Calculations on a 6-atom Mg cluster on bare Ge(100), with buckled dimers (p(2×2)) (lowest form found, unreacted with the surface) with r2SCAN+rVV10 (remark: this method missed its lab check; an atom lies within the surface; may include a change of the surface itself; a larger cell may hold a lower, longer shape; rests on an intact structure that is metastable against reacting with the surface; the flat form isn't level) yield an adatom detachment energy (one atom, final state an isolated adatom) of -0.09 eV.

With PBEsol, we obtain for a 4-atom Nb cluster on the β-Si<sub>3</sub>N<sub>4</sub>(10-10) surface with NH<sub>2</sub> and NH groups at 4.5 and 4.5 per nm², respectively (lowest-energy structure found, unreacted with the surface) (remark: the same calculation in r2SCAN+rVV10 missed its lab check; may include a change of the surface itself; rests on an intact structure that is metastable against reacting with the surface) an adatom detachment energy (one atom, final state an isolated adatom) of 3.48 eV.